{"formula": "an isolated pair of neutral Cr and Br atoms", "case": "lowest electronic state found, the interaction energy over the bare nuclei's repulsion", "xc": "scalar-relativistic r²SCAN", "remark": "not checked against measurements", "screening function Φ(R = 2 Å)": -0.000412}
{"formula": "fluorinated rutile TiO2(110), with 5.2 terminal F and 5.2 bridging F per nm²", "case": "etch step *TiF2 + HF(g) → *TiF2-F + H (on 1 O) (HF splitting its H-F bond), at a site where one Ti atom starts bonded to O at 1.86, O at 1.90, O at 1.90, O at 2.02, F at 1.97, F at 1.97 Å, 1.15 nm² cell", "xc": "r²SCAN+rVV10", "remark": "not checked against measurements; other bonds change too; sensitive to the slab's thickness; the surface is metastable, as it has a lower form", "E_product − E_reactants for the same dissociation (reactants separated, product the lowest in energy found and possibly bonded otherwise than written) [eV]": -1.06}
{"formula": "amorphous SiO2 with one OH group to six Si (modelled as Si36O75H6)", "case": "reaction Si-O + HF → Si-F + H-O of one molecule with one Si-O bond, at one 1.62 Å bond picked as typical, with the attacked Si bonded to 4 O, and the leaving O to 2 Si at an angle of 131° to the bond", "xc": "rev-vdW-DF2 on r²SCAN+rVV10 geometries", "remark": "not checked against measurements; the glass is a bond-switching model", "insertion energy of the intact molecule from the gas phase to a site beside the bond in the empty glass [eV]": 0.32}
{"formula": "aqueous reaction Si(NH₂)₂NH(SiH₂NH)₃ (ring cluster model of silicon nitride) + HF with Si–N cleavage at Si(NH₂)₂-NH", "case": "3 extra explicit H2O, [etchant] = 1 M, associative pathway", "xc": "LC-ωPBE-D3(BJ)/SMD//B3LYP-D4", "remark": "this method missed its lab check; in ωB97M-V/SMD it lies below a neighboring minimum, so is no barrier from that side", "Gibbs free energy of TS2 (2 H transfers) relative to the separated reactants at 25 °C [kJ mol⁻¹]": 4.5, "ΔG‡ of TS4 (Si–N bond scission) measured from the separated reactants at 25 °C [kJ mol⁻¹]": 6.1}
{"formula": "Ga2O3", "sg": "C2/m", "case": "β-gallia-type structure, axes b < c < a, β = 104°, in tension along [001], other stresses relaxed", "xc": "RPBE", "remark": "the same calculation in r2SCAN missed its lab check; the functionals may not fail in the same way; the crystal gives way abruptly", "tensile σ_ideal (first true-stress peak) [GPa]": 17.9}
{"formula": "amorphous In-Zn-O with In:Zn = 1:2", "case": "Zn atom (bonded to 5 O; to 4 O without the defect; 3.62 Å from the defect) at an O vacancy (charge 0; the missing O was bonded to 2 In and 3 Zn; nearest metals Zn at 2.0 Å, In at 2.0 Å, Zn at 2.1 Å, In at 2.2 Å and Zn at 2.5 Å)", "xc": "r2SCAN", "remark": "not checked against measurements; a learned potential made the glass; it may ionize in a larger cell; with the core hole its sign may differ", "Zn 1s binding energy shift without final-state effects, relative to the Zn average in the defect-free film [eV]": -0.16, "Zn 1s binding energy shift in the initial-state approximation, relative to the same atom without the defect [eV]": 0.00}
{"formula": "Ag_W defect 1.2 Å beneath the Si-terminated surface of tetragonal WSi₂(112)", "case": "Ag moves off-site on relaxation", "xc": "rev-vdW-DF2", "remark": "this method missed its lab check on pure metals", "substitution energy of Ag for W relative to bulk Ag and bulk W [eV]": 2.22, "segregation energy relative to the equivalent site 5.1 Å below the surface (negative if this site is favored) [eV]": -0.90}
{"formula": "gas-phase dissociative attachment (e + Sn(SiH₃)₃ → SiH₃⁻ + Sn(SiH₃)₂)", "xc": "ωB97M-V//ωB97X-D3(BJ)", "remark": "not checked against measurements", "thermochemical threshold E_th(0 K) [eV]": 0.54}
{"formula": "[Ce(SO₄)₂(OH)(H₂O)₅]²⁻ dissolved in water", "case": "dodecahedral, doublet, ligand bound by 2 sulfuryl O; ligand, in any protonation state: sulfate", "xc": "B3LYP-D4/C-PCM with no outer waters", "bond length r(O-H) at the H bearing the most positive charge [Å]": 0.969, "vibrational ZPE [kJ mol⁻¹]": 439.2, "number of atoms directly bonded to the cerium atom": 8}
{"formula": "SiH(NMe2)3 adsorbed on bare Rh(111)", "case": "coverage 1.01 per nm², reacted: split into SiC6H18N3 (on Rh) and H (on Rh), 1 Si-H bond opened", "xc": "r²SCAN+rVV10", "remark": "this method missed its lab check; other products may be lower", "E_ads for reactive adsorption from the gas phase (negative if exothermic) [eV]": -3.69}
{"formula": "a 3-atom Pt cluster on monolayer WS2", "case": "lowest form found, unreacted with the surface", "xc": "rev-vdW-DF2", "remark": "the same calculation in r2SCAN+rVV10 missed its lab check", "−E_form per atom of the adsorbed cluster, relative to isolated adatoms (positive = stable) [eV]": 0.76, "energy required to detach a single atom from the cluster onto the bare surface as an isolated adatom [eV]": 1.77, "excess energy per atom relative to the bulk metal [eV]": 2.35}
{"formula": "Ru(acac) adsorbed on Ru(10-15)", "case": "acac: acetylacetonate", "xc": "rev-vdW-DF2", "adsorbate net charge from Bader charge analysis [e]": -0.66, "change in work function due to adsorption of one adsorbate per 1.35 nm² [eV]": -0.49, "highest harmonic wavenumber of the adsorbate [cm-1]": 3067}
{"formula": "Ir", "sg": "Fm3̄m", "case": "under uniaxial compression along [110], all other stress components relaxed", "xc": "r2SCAN", "tensile modulus at low strain [GPa]": 614}
{"formula": "gaseous Mo(PH3)⁻", "case": "sextet, anion of: (phosphine)molybdenum", "xc": "r²SCAN-D4//ωB97X-D3(BJ)", "remark": "the quartet is spin-contaminated, so the true gap may differ much; the ion is at best metastable", "ΔE_el(sextet → quartet) [eV]": 0.35}
{"formula": "S substituting for Co at the coincidence interface of Si-terminated CoSi2(111) with Ru(0001)", "case": "interfacial solute density of one atom per 0.86 nm², 7:13 surface cells in coincidence at 5.2°, ruthenium layer strained by 2% and 2%", "xc": "PBEsol", "remark": "not checked against measurements; an idealized interface, with no sites tried inside the Ru", "E_seg,min (from a substitutional site in bulk CoSi₂, negative if bound) [eV]": -0.35}
{"formula": "extra Cl atom at an interstitial site inside free-standing monolayer BiOCl", "xc": "dielectric-dependent range-separated hybrid r²SCAN", "remark": "the defect holds the carrier little better than the perfect sheet does; the same atoms are lower as another defect; a charge is only barely stable; such values missed their lab check", "(2+/+) defect level above the top of the valence band [eV]": 0.60, "(2+/+) defect level below the bottom of the conduction band [eV]": 4.33, "(+2/+1) charge transition level relative to the vacuum level [eV]": -8.21}
{"formula": "amorphous In-Ga-Zn oxide (In:Ga:Zn = 2:3:1)", "case": "O atom (bonded to 2 In and 2 Ga; to 2 In and 1 Ga without the defect; 3.32 Å from the defect) at an O vacancy holding one H (charge -1; as H on metal; the missing O was bonded to 2 In, 1 Ga and 1 Zn; nearest metals In at 1.5 Å, In at 1.8 Å, In at 2.6 Å, In at 2.8 Å and Ga at 3.4 Å)", "xc": "r2SCAN", "remark": "not checked against measurements; a learned potential made the glass; metals trap two of the electrons, and in HSE06 such forms are almost never as stable as charge +1; without the cell's charged background, about 0.2 eV higher per unit of positive charge; with the core hole its sign may differ", "O 1s binding energy shift without final-state effects, relative to the O average in the defect-free film [eV]": 0.15, "O 1s binding energy shift in the initial-state approximation, relative to the same atom without the defect [eV]": 0.23}
{"formula": "bare Mo(110)", "case": "C atom (in C8H10O2Ru; bonded to 2 H, C and Ru; one of 2 alike) of reacted tricarbonyl(2,3-dimethylbutadiene)ruthenium (split into C8H10O2Ru (on Mo) and CO (on Mo)), coverage 0.89 per nm²", "xc": "r²SCAN on r²SCAN+rVV10 geometries", "remark": "other products may be lower", "Bader charge on C in the ground state [e]": -0.24, "Bader charge of C with the core hole (hole charge included) [e]": -1.22, "adsorbate's uptake of Bader electrons in response to core ionisation (overstates the charge transfer)": 0.77}
{"formula": "CH₃CH₂I* dissociation to CH₂CH₂I* + H* at the (111) surface of copper", "xc": "rev-vdW-DF2", "remark": "a reactant or product has no intact minimum", "TS C···H distance (bond cleavage) [Å]": 1.78, "absolute value of the transition-state imaginary frequency, frozen slab [cm-1]": 771, "Bader charge on the adsorbate in the transition state (net) [e]": -0.20, "ZPE difference between transition state and initial state [eV]": -0.18}
{"formula": "rutile SnO2", "sg": "P42/mnm", "case": "Ga on Sn's site next to Sb on Sn's site, charge 0, atom: O with 1 Sb at 1.98 Å, 1 Ga at 2.08 Å and 1 Sn at 2.08 Å, 2.0 Å from the defect", "xc": "PBEsol ΔSCF on r²SCAN geometries", "remark": "such values missed their lab check", "O 1s core-electron binding energy shift (ΔCEBE) relative to the pristine lattice [eV]": 0.05}
{"formula": "CoAl", "sg": "Pm-3m", "case": "randomly placed Co atoms on Al sites, 11.8 per 100 lattice sites, or 24% of the Al sites, begun with parallel moments", "xc": "PBEsol", "approximate relative contribution of cobalt to the PDOS at E_F [%]": 99, "approximate relative contribution of aluminum to the PDOS at E_F [%]": 1}
{"formula": "the aqueous cleavage of the Si-O bond of Si(SiH3)3-OH (a cluster model of silicon) by F⁻", "case": "3 further explicit waters, etchant at 1 mol/L, associative path", "xc": "PBE0-D3(BJ)/SMD//B3LYP-D4", "remark": "this method missed its lab check", "ΔG‡ at 25 °C (maximum rise in G from the reactants or any prior minimum) [kJ mol⁻¹]": 82.3, "log10 of the Eyring rate constant per bond (s⁻¹) at 25 °C and 1 M etchant": -1.6}
{"formula": "bare (100)-oriented silicon surface with asymmetric dimers in a primitive (2×2) pattern", "case": "O atom (in C6H15O3Si; bonded to C and Si; one of 2 alike) of reacted Si(OEt)4 (split into C6H15O3Si (on Si) and C2H5O (on Si)), adsorption density 0.85 nm⁻²", "xc": "r²SCAN+rVV10", "remark": "other products may be lower", "O-C bond distance [Å]": 1.45, "O-Si bond distance [Å]": 1.61, "height above the topmost non-hydrogen atom of the adsorbate-free surface [Å]": 2.4}
{"formula": "alpha-cristobalite SiO₂ (101) surface, single silanol coverage 4.9 /nm²", "case": "reaction O-Sn(NMe2)3* + H → O-Sn(NMe2)2* + HNMe2 (ligand's removal by a hydrogen atom; following O-H* + Sn(NMe2)4 → O-Sn(NMe2)3* + HNMe2; the grafted Sn is bonded to one O of the surface), slab model with a 1.63 nm² lateral cell", "xc": "rev-vdW-DF2//r²SCAN+rVV10", "remark": "not checked against measurements", "overall reaction energy, from separated reactants to separated products [eV]": -2.06, "reaction energy from separated reactants to separated products, best site found [eV]": -2.24, "E_rxn with the gaseous product still adsorbed, relative to the separated reactants [eV]": -2.89, "E_des of the gaseous product [eV]": 0.83}
{"formula": "Au", "sg": "Fm-3m", "case": "Ga on Au's site at the intrinsic stacking fault on (111)", "xc": "PBEsol on rescaled r²SCAN geometries (VASP)", "remark": "not checked against measurements", "ΔE_seg (site adjacent to the fault plane, nearest position, negative = segregation favored) [eV]": -0.065}
{"formula": "gas-phase dissociative ionization e⁻ + AlH2(SMe) → AlH(SMe)⁺ + H + 2 e⁻", "xc": "PBE0-D3(BJ)//ωB97X-D3(BJ)", "remark": "not checked against measurements", "thermochemical threshold E_th(0 K) [eV]": 10.35}
{"formula": "amorphous InGaZnO₄ with 6.9 OH/nm²", "case": "reaction O-H* + AlMe3 → O-AlMe2* + CH4 (first ligand exchange), slab model with a 1.16 nm² lateral cell", "xc": "transition-state theory on ωB97M-V//r²SCAN+rVV10", "remark": "r2SCAN+rVV10 missed its lab check on barriers; one patch of a glass that a learned potential made", "log10 of the rate constant in s⁻¹ from the adsorbed state at 100 °C": 6.1, "log10 of the rate constant in s⁻¹ from the adsorbed state at 200 °C": 7.5, "log10 of the rate constant in s⁻¹ from the adsorbed state at 300 °C": 8.3, "log10 of the rate constant in s⁻¹ from the adsorbed state at 400 °C": 9.0}
{"formula": "zincite (ZnO)", "case": "Cr interstitial, dopant-favourable growth limit, μ_Cr − μ_Cr(elemental) = -1.46 eV", "xc": "r²SCAN with HSE06 band edges", "remark": "a lower state may be missing; an unsure finite-size correction; not checked against measurements", "E_form at the VBM (q = +5) [eV]": -1.76, "E_form at the VBM (q = +4) [eV]": -2.48, "E_form at the VBM (q = +3) [eV]": -2.51, "formation energy with the Fermi level at midgap [eV]": 1.31}
{"formula": "2L MoSSe (SeMoS–SMoSe, AbA BcB stacking)", "case": "registry given bottom first, anions in caps", "xc": "HSE06 on r²SCAN+rVV10 geometries", "remark": "not checked against measurements", "VBM at Γ relative to the vacuum level above [eV]": -5.111, "contribution of layer 1 from the bottom to the valence band maximum [%]": 48, "contribution of layer 2 from the bottom to the valence band maximum [%]": 52, "CB edge position (K point) vs. top vacuum level [eV]": -3.695, "share of the CBM partial charge density in layer 1 from the bottom [%]": 100, "share of the CBM partial charge density in layer 2 from the bottom [%]": 0.00}
{"formula": "Si vacancy near the interface of pseudomorphic Si₀.₅Ge₀.₅ on Si(001)", "case": "2.1 Å into the Si0.5Ge0.5 from interface 1, at a site bonded to 2 Ge + 2 Si, Fermi level at the VBM of Si0.5Ge0.5, against Si", "xc": "HSE06", "remark": "one site in one model; a nearby site is lower; a lower state of another sort isn't counted; not checked against measurements", "E_f (q = 0) [eV]": 3.32}
{"formula": "CsCl-type IrAl(110) + 1 adsorbed O atom per cell", "case": "surface unit cell of area 101 Å²", "xc": "LAK + Boltzmann transport", "remark": "the same calculation in r2SCAN missed its lab check on pure metals; a wider cell would probably scatter more", "degree of diffuse electron scattering, 1 - p (0 when purely specular)": 0.363, "⟨Δρ·d⟩ per surface, average over current directions, thick film [μΩ cm nm]": 17.74, "thickness-normalized surface resistivity contribution, Δρ·t per surface, thick film, [001] current direction [μΩ cm nm]": 8.27, "thickness-normalized surface resistivity contribution, Δρ·t per surface, thick film, [11̄0] current direction [μΩ cm nm]": 27.50, "per-defect diffuse scattering cross section [Å²]": 7.8, "rise in ρd above the clean-surface value, normalised to one defect per nm² [μΩ cm nm]": 3.83}
{"formula": "clean TiN(100) surface", "case": "ordered monolayer of the alkyne C10H18 (R-C≡CH → RCC* + ½ H2, R = octyl), areal density 3.74 nm⁻², 1-molecule supercell", "xc": "rev-vdW-DF2", "remark": "this kind of calculation missed its lab check; such tilts were far too large", "tilt angle of the tails relative to the surface normal [deg]": 50}